Computed values

K3Bi(0001)/ZrS2(0001) heterostructure; r²SCAN+rVV10 with HSE06 band edges (remark: this method missed its lab check); ΔEc (K3Bi relative to ZrS2) -0.23 eV
ilmenite-type CaSnO3(10-14)/BiInO3(100) heterostructure; r²SCAN+rVV10 with HSE06 band edges; ΔEc (CaSnO3 relative to BiInO3) -0.43 eV